cubic In2O3, Zn–vacancy complex (Zn(In)–V(O)), charge +1, on the In site with 6 O at 2.13 to 2.23 Å, atom: O with 1 Zn at 2.08 Å and 3 In at 2.12 to 2.28 Å, 2.1 Å from the defect by HSE06 ΔSCF on r²SCAN geometries (remark: such values missed their lab check) → O 1s core-level shift relative to the perfect crystal 0.45 eV
dissociation of V(SH)2⁺ into V(SH) and SH⁺ in the gas phase by ωB97M-V//ωB97X-D3(BJ) (remark: not checked against measurements) → dissociation energy at 0 K 5.70 eV